Calculated properties

Compound, Symmetry, System, Functional, Remark, Result
EuGe2-type BaSi2, -, "tantalum replacing barium, 1 in 9", vdW-DF2, -, average DOS within approximately ±0.4 eV of the Fermi level 0.365 states/eV per atom
LiLa2CuO2S2, #115, -, HSE06 hybrid DFT, -, calculated largest energy gap near the Fermi level 3.424 eV; calculated energy gap between occupied and unoccupied states 3.424 eV
zirconium telluride (ZrTe3), -, "neutral antisite zirconium on the tellurium sublattice (next to 4 Zr) in a sheet, 32-atom cell", r2SCAN meta-GGA, -, thickness excluding van der Waals radii 6.804 Å; mean outward NN displacement Δr around the defect 0.200 Å; maximum change in position of a host atom 0.267 Å
Ti-Ta-Mo compound TiTa2Mo5, #139, -, r2SCAN meta-GGA, -, average DOS within approximately ±0.4 eV of the Fermi level 0.798 states/eV per atom
hafnium indium nitride (Hf6In2N), #164, "(10-10) slab, 10.8 Å film", r2SCAN+SOC, -, surface energy σ 1.61 J/m2
Hf6RhSn2, P-62m, "neutral Sn-on-Hf antisite (13-fold site), 27-atom cell", HISS, -, average DOS within approximately ±0.4 eV of the Fermi level 0.527 states/eV per atom
Ge3Si11C2, P1, "neutral Si vacancy (site 9 of 11), 32-atom cell", DFT-LDA, -, average DOS within approximately ±0.4 eV of the Fermi level 0.165 states/eV per atom
Sr-In-Ga compound SrIn6Ga2, #123, "lead replacing gallium, 1 in 8", r2SCAN-L, doubtful, average DOS within approximately ±0.4 eV of the Fermi level 0.419 states/eV per atom
Al6PAs5, #115, "neutral interstitial aluminum, 48-atom cell, from the pure elements", PET-OMat-S (machine-learned potential), -, defect formation enthalpy ΔHf 3.00 eV
Sr2GeAs2, #14, -, r2SCAN meta-GGA, -, strong optical absorption onset E_onset at 10 μm⁻¹ 1.430 eV; R(589 nm) 36.60 %; extinction coefficient at 589 nm 1.145; n at 193 nm 1.428; extinction coefficient at 193 nm 1.962
InAl3P2As2, P1, "Si substituting for P (next to 3 Al and 1 In), 1 in 12", PBEsol+D3(BJ), doubtful: it includes the strain energy of another functional's geometry, ΔE_sub 2.03 eV
CsO3Br(11-20) slab, #160, 12.9 Å film, HISS+SOC, -, conduction band minimum below the vacuum level 1.21 eV
Rb2VF2Cl4(1 1 0) slab, #12, 5.6 Å film, LDA+U, -, magnetization M 0.11 μB per atom
Pd-Ag-Zn compound Pd8AgZn2, #71, -, DFT (PBEsol), -, bulk modulus B0 167 GPa
hafnium titanium nitride (HfTi2N), #65, -, r2SCAN+SOC, -, atomic volume 14.8 Å^3/atom
tantalum molybdenum nitride (Ta5MoN6), #157, "phosphorus replacing nitrogen (next to 5 Ta), 1 in 18", HISS, -, average DOS within approximately ±0.4 eV of the Fermi level 0.203 states/eV per atom